Simulation summary

[Eliashberg theory (on r2SCAN's linear response, with PBEsol's spin-orbit correction)] TaTcSi (P-62m), spin-orbit: if heavy: superconducting critical temperature T_c from the isotropic Eliashberg equations = 15.8 K, r2SCAN superconducting critical temperature from the anisotropic Eliashberg equations with any spin–orbit coupling (SOC) correction applied = 18.2 K, λ = 1.17, Allen-Dynes logarithmic average frequency ω_ln (r2SCAN, any SOC correction included) = 17.7 meV, electronic heat capacity coefficient calculated with r2SCAN, after any correction for spin-orbit interaction = 12.93 mJ/(mol K²), clean-limit London penetration depth (r2SCAN, with any spin-orbit correction) = 108 nm
[r2SCAN+rVV10] Bi5Pd2Ge3Sb5O30 (C2): density = 7.39 g cm⁻³, signed distance to the hull of all other phases (positive above) = 15 meV per atom, E_coh = 4.46 eV/atom
[r2SCAN meta-GGA] MgNiB4 (Cmmm): density = 4.06 g cm⁻³, E_coh = 5.35 eV/atom, D(E_F) = 0.298 per eV per atom
[r2SCAN+rVV10] chalcopyrite ZnGeN2, (111) facet (remark: may be polar): specific surface energy = 2.6 J/m²
[r2SCAN meta-GGA] TmPdSn (Pnma), (201) facet: specific surface energy = 1.2 J/m²
[phonons at Γ and the response to a field (r2SCAN)] sulvanite Cu3NbTe4, temperature: 900, bands: hse06, carriers: electrons, doping: 19: static dielectric constant ε_s (AMSET input) = 9.3, effective PO phonon energy ħω_PO = 17 meV
[r2SCAN meta-GGA] TaNbMo2C2N2 (P3m1): volume per atom = 11 Å3/atom
[PBEsol+DMFT at 600 K with no U on the anions] Mn3Nb6O11 (P-3m1), double counting: following, bands: pbesol, kelvin: 600, wavelength: 633: paramagnetic band gap in the DMFT optical calculation = 0.3 eV, reflectance at a wavelength of 633 nm from dynamical mean-field theory = 40 %, absorption coefficient at a wavelength of 633 nm from dynamical mean-field theory = 31.2 per μm, photon energy at α = 5 × 10⁴ cm⁻¹ for an insulator in DMFT = 1.4 eV, solar absorptance α_s of the 200 nm insulating film (DMFT) = 77 %